At the r²SCAN+rVV10 with HSE06 band edges level, the CdS (100) (F-43m)/MgSiAs2 (001) (I-42d) interface, coincidence cell 2 (remark: not checked against measurements) shows a valence band offset ΔEv (positive if lower in MgSiAs2) of -0.88 eV and a conduction band offset ΔEc (positive if lower in MgSiAs2) of -0.52 eV.